InGaZnO4 in a low-density amorphous state at 4.75 g/cm³, Zn atom (bonded to 3 O; to 4 O without the defect; 3.00 Å from the defect) at an O vacancy (charge +2; the missing O was bonded to 2 Ga and 1 Zn; nearest metals Ga at 2.5 Å, Ga at 2.9 Å, Zn at 3.0 Å, Ga at 3.6 Å and In at 3.8 Å) / LAK on r2SCAN geometries (remark: such values missed their lab check; a learned potential made the glass) / ⁶⁷Zn quadrupolar coupling constant C_Q: 49.7 MHz